Task: estimate the r2SCAN+rVV10 result for t-HfO2 (space group P42/nmc) with 6.25% Sn on cation sites and 1.56% uncompensated V_O per O site (relaxed lattice parameters and positions (zero stress), one Hf30Sn2O63 SQS, no configurational averaging) (remark: the tetragonal cell is distorted, and is tetragonal only on average).
Answer: average Z*_Born(Sn) 3.79 e, average Z*_Born(Hf) 5.24 e and average Z*_Born(O) -2.62 e